We ran optB86b-vdW on parallel-stacked bilayer HfSe$_2$ (AbC AbC) (stacking sequence read from the bottom up, capital letters denote anions) (remark: not checked against measurements) and found that its E$_v$ vs. top-surface vacuum level is -5.590 eV and its E$_{CBM}$ w.r.t. the vacuum above the top surface is -5.181 eV. When polar orthorhombic (Pca21) HfO2 with N on 6.25% of the anion sites and compensating vacancies on 3.12% of the O sites (stress-free, Hf32O58N4 cell, lowest unconstrained path found for polarization reversal in 32 formula units) is calculated with HSE06 on r²SCAN+rVV10 geometries (remark: not checked against measurements), the ferroelectric switching energy barrier is 29.3 meV per formula unit. When Pt replacing C (PtC) in 4H-SiC (space group P6$_3$mc) (4H, C(k) site, neutral charge state) is calculated with DFT-r2SCAN, the off-center displacement of Pt is 0.49 Å. When a Mg interstitial defect (Mg$_{i}$) in 1T-HfS$_2$ (atoms exchanged with reservoirs of the pure elements) is calculated with rev-vdW-DF2 with HSE06 band edges (remark: a lower state may be missing; not checked against measurements), the defect formation energy at mid-gap is -2.56 eV and the favored charge state for the Fermi level at the gap center is 2 e. When Si on the Hf site (SiHf) in zircon-type HfSiO$_4$ (most stable geometry for each charge state) is calculated with DFT-HSE06 (remark: the supercell may bias an open shell's anisotropy; it may have changed its form; a charge isn't stable at this strain; not checked against measurements), the (0/-1) charge transition level above the VBM at -2% biaxial strain in the (001) plane is 5.972 eV. We ran harmonic transition-state theory on rev-vdW-DF2 on the reaction SiH2N(C(CH3)(NCH3))(CH3)* → Me-amd* + SiH2* on Si-terminated NiSi2(111) (Me-amd: N,N'-dimethylacetamidinate) (remark: this method missed its lab check on barriers) and found that its log₁₀ of the forward rate constant k$_f$ (s⁻¹) at 200 °C is 5.9, its log₁₀ of the forward rate constant k$_f$ (s⁻¹) at 300 °C is 7.1, its log₁₀ of the forward rate constant k$_f$ (s⁻¹) at 400 °C is 8.0 and its log10 k$_b$ (s⁻¹ per site, unit coverages) at 300 °C is 7.7. When SiH2OH adsorbed on Mo(111) is calculated with rev-vdW-DF2, the net Bader charge of the adsorbate is -0.72 e, the adsorption-induced work function shift Δφ for a surface area of 1.2 nm² per adsorbate is -0.11 eV and the highest adsorbate normal-mode frequency (harmonic approximation) is 3590 cm^-1. We ran DFT-r2SCAN on O vacancy near the amorphous Al$_2$O$_3$/amorphous In$_3$GaZn$_2$O$_8$ interface (5.4 Å deep in a-In$_3$GaZn$_2$O$_8$ from interface 1, bonded to 3 In and 1 Zn, for E$_F$ at the valence band edge of a-In$_3$GaZn$_2$O$_8$ and O$_2$ molecules as the reservoir) (remark: one site in one model; a nearby site is lower; a lower state of another sort isn't counted; a lower structure may be missing; not checked against measurements) and found that its formation energy of the +2 charge state is 0.67 eV. When a free pair of neutral selenium and iodine atoms (most stable electronic state found, E = 0 for the dissociated atoms) is calculated with scalar-relativistic PBE0 (remark: not checked against measurements), the interatomic potential energy U(r) at r = 0.7 Å is 890.4 eV, the interatomic potential energy U(r) at r = 0.8 Å is 541.8 eV, the interatomic potential energy U(r) at r = 0.9 Å is 335.5 eV, the interatomic potential energy U(r) at r = 1 Å is 215.1 eV, the interatomic potential energy U(r) at r = 1.1 Å is 142.3 eV and the interatomic potential energy U(r) at r = 1.2 Å is 95.73 eV. When rutile TiO2 with 1 Hf for Ti in 8 formula units ((001) film at -2% biaxial strain, space group C2/m, the ideal rutile cell's axes a ≤ b, single domain at 0 K and fixed strain) is calculated with DFT (LDA) (remark: the same calculation in r2SCAN+rVV10 missed its lab check; undoped rutile TiO2 comes out much too soft), the lowest principal static dielectric constant is 105, the principal static dielectric constant ε$_2$ (ε$_1$ ≤ ε$_2$ ≤ ε$_3$) is 195 and the largest principal component of the total (electronic + ionic) static dielectric tensor is 305. We ran PBEsol on rescaled r²SCAN geometries on a H interstitial defect (H$_{i}$) in hexagonal Pd$_2$Si (space group P$\bar{6}$2m) (P_H$_2$ = 1 bar, solid solution only, compounds not considered) (remark: not checked against measurements) and found that its log10 of the hydrogen solubility (atoms per host atom) at 100 °C is -9.6, its log10 of the hydrogen solubility (atoms per host atom) at 400 °C is -6.6 and its log10 of the hydrogen solubility (atoms per host atom) at 800 °C is -5.1. When an unsupported (011) nanosheet comprising 8 cationic layers of m-Hf$_{0.5}$Zr$_{0.5}$O$_2$ (P21/c) (hafnium planes alternating with zirconium planes, each surface carrying 3 NH in place of 3 O per 38 Å² cell) is calculated with r²SCAN on r²SCAN+rVV10 geometries (remark: not checked against measurements), the γ$_{surf}$ (mean of both faces, relative to the crystal and free NH3 and H2O at 0 K) is 2.93 J m-2, the energy with respect to the bulk monoclinic (P21/c) phase and isolated NH$_3$ and H$_2$O molecules at 0 K is 859.5 meV per cation and the E$_{sub}$ per O replaced by NH (referenced to the clean slab, NH$_3$ consumed, H$_2$O formed, negative if favored) is 0.989 eV. We ran DFT-r2SCAN on an O atom (bonded to 2 In, 1 Ga and 1 Zn; 3.38 Å from the defect) at interstitial H (charge -1; as H on metal; nearest metals Zn at 1.8 Å, In at 2.0 Å, In at 2.1 Å, Zn at 3.2 Å and In at 3.3 Å) in amorphous 10:1:1 indium-gallium-zinc oxide (remark: not checked against measurements; a learned potential made the glass; usually not the lowest form at this charge; without the cell's charged background, about 0.2 eV higher per unit of positive charge; with the core hole its sign may differ) and found that its O 1s binding energy shift without final-state effects, relative to the O average in the defect-free film is 0.11 eV and its defect-induced initial-state shift in the O 1s binding energy of the same atom is -0.01 eV. When P replacing O (PO) in monoclinic HfO$_2$ (space group P2$_1$/c) (3-fold Hf-coordinated O site, mean distance 2.08 Å, total magnetic moment 0 μB for q = +7 and 1 μB for q = +6) is calculated with DD-r²SCAN (remark: it has rearranged away from the named sites; one charge is never the lowest (negative U); an unsure charge correction; the host also self-traps holes; such barriers missed their lab check, and real ones can be far lower), the classical activation energy for hole capture at charge +6, from the CC diagram is 0.10 eV and the Marcus barrier height for hole trapping at the defect with charge +6 is 0.20 eV. We ran rev-vdW-DF2 on W-site Na in free-standing 2H-WSe$_2$ single layer (remark: not checked against measurements) and found that its formation energy in the neutral charge state with bulk bcc Na and bcc W as references is 3.87 eV. When a superlattice built from repeated rutile TiO$_2$/HfO$_2$ (001) bilayers (1 and 1 cation planes in turn, stress-free, space group Cmm2, the ideal rutile cell's axes a ≤ b) is calculated with DFT (LDA) (remark: the same calculation in r2SCAN+rVV10 missed its lab check; the cell is polar, so this may be a frozen ferroelectric's response; undoped rutile TiO2 comes out much too soft), the a-axis soft-mode frequency is 186 cm^-1, the soft-mode frequency (E ∥ b) is 186 cm^-1, the wavenumber of the soft transverse optical phonon polarised along c is 292 cm^-1, the relative weight of the soft mode in the phonon part of the permittivity (E ∥ a) is 0.40, the Δε$_{soft}$/ε$_{ion}$ along b is 0.40 and the fractional soft-mode contribution to ε$_{ion}$ along c is 0.95.